{"compound": "FrCdCl3", "space_group": "Pm-3m, #221", "system": "substitutional Li impurity at the Cd site, 1 of 8 replaced", "method": "AM05+U", "remark": "doubtful", "net μ_spin per cell [Bohr magnetons]": 0.996}
{"compound": "Hf3N4", "space_group": "R-3m, #166", "system": "(11-20) surface, film 5.1 angstroms in thickness", "method": "GGA-PBEsol", "conduction band minimum below the vacuum level [eV]": 2.76}